Calculated properties

Within r²SCAN, a neutral C vacancy (site 3 of 7) in triclinic Ta4Zr3C7 (#1) (calculated in a cell of 42 atoms) is found to have an average DOS within approximately ±0.4 eV of the Fermi level of 0.241 states/eV per atom.